Calculated properties

HSE06 hybrid DFT predicts that In_Au (site 1 of 2) in Ba8RhAu4 (R-3m, rhombohedral) (1 in 8) (remark: doubtful: it includes the strain energy of another functional's geometry) has a ΔE_sub of 1.0 eV.

DFT-LDA gives Bi_Cd in PbCdI4 (C2/m, monoclinic) (1 in 6) (remark: doubtful: it includes the strain energy of another functional's geometry) a ΔE_sub of 1.4 eV.

r2SCAN meta-GGA predicts that Sb_Se (site 2 of 3) in PdNb2Se6 (C2/m, monoclinic) (1 in 30) (remark: doubtful: it includes the strain energy of another functional's geometry) has a ΔE_sub of 1.7 eV.

MS-PBEl gives Ga_Si (next to 6 Pd and 3 Zr) in ZrPdSi (P31m, trigonal) (1 in 9) (remark: doubtful: it includes the strain energy of another functional's geometry) a ΔE_sub of 0.3 eV.

r²SCAN+rVV10 gives P_S (site 3 of 5) in Sn4PtS10 (P-3m1, trigonal) (1 in 30) a ΔE_sub of 2.5 eV.

SevenNet-l3i5 (machine-learned potential) predicts that As substituting for P (next to 1 B) in InAlBP3 (P3m1) (1 in 27) has a ΔE_sub of 0.5 eV.

MACE-MPA-0 (machine-learned potential) predicts that Cd_Sc in Sc3GaO6 (R-3, rhombohedral) (1 in 12) has a ΔE_sub of 6.9 eV.

r²SCAN+SOC predicts that Hf substituting for Ta (site 2 of 2) in Ta2WMoN4 (P2/m) (1 in 8) (remark: doubtful: it includes the strain energy of another functional's geometry) has a ΔE_sub of -0.9 eV.

optB88-vdW predicts that La_Hf in HfSe3 (P21/m, monoclinic) (1 in 8) (remark: doubtful: it includes the strain energy of another functional's geometry) has a ΔE_sub of -0.1 eV.

MACE-MPA-0 (machine-learned potential) gives Pb_Sb (8-fold site) in USb2 (P4/nmm, tetragonal) (1 in 16) a ΔE_sub of 0.8 eV.

MACE-MPA-0+D3(BJ) (machine-learned potential) predicts that Ta_Sn in Hf2SnGeO8 (Pm, monoclinic) (1 in 4) has a ΔE_sub of -3.8 eV.

N12 predicts that Cu_Nb in NbO (Pm-3m, cubic) (1 in 12) has a ΔE_sub of 2.4 eV.

PET-OMAD-S (machine-learned potential) predicts that Si_As (site 1 of 2) in In8N3As5 (I-4m2, tetragonal) (1 in 10) has a ΔE_sub of 1.3 eV.

N12 gives Ga_Zn (site 3 of 3) in Sr5Zn6 (C2/m, monoclinic) (1 in 18) (remark: doubtful: it includes the strain energy of another functional's geometry) a ΔE_sub of -0.5 eV.

r2SCAN meta-GGA gives Cd_Zn (site 1 of 3) in HgZn2O3 (Fdd2, orthorhombic) (1 in 8) a ΔE_sub of 0.8 eV.

r²SCAN+rVV10 predicts that Al_Si in WMn2Si (P4/mmm, tetragonal) (1 in 8) has a ΔE_sub of 0.2 eV.

DFT (PBEsol) predicts that In_Pt in L12 Pt3Al (1 in 24) has a ΔE_sub of -0.1 eV.

HSE06 hybrid DFT gives Se_O (site 2 of 3) in Sr2SnO4 (P42/ncm, tetragonal) (1 in 16) (remark: doubtful: it includes the strain energy of another functional's geometry) a ΔE_sub of 4.8 eV.

DFT (PBEsol) gives Sn_Sb in MgCuSb (Pnma, orthorhombic) (1 in 16) a ΔE_sub of 0.2 eV.

HSE06 hybrid DFT gives Mo_W in HfWRuC (P-6m2, hexagonal) (1 in 8) a ΔE_sub of 0.0 eV.

HSE06 hybrid DFT gives Ti_Y in Y4SiSb2 (I-42d, tetragonal) (1 in 16) a ΔE_sub of 1.0 eV.

r2SCAN meta-GGA predicts that Cr_Mo in TaMoN (P4/nmm, tetragonal) (1 in 8) has a ΔE_sub of 0.4 eV.

BEEF-vdW predicts that Tl substituting for Ga (4-fold site) in Sr2Rh4ZnGa3 (C222) (1 in 9) has a ΔE_sub of 1.2 eV.

DFT (PBEsol) predicts that Ni substituting for Cu in CuCr2O4 (I41/amd) (1 in 4) has a ΔE_sub of 0.8 eV.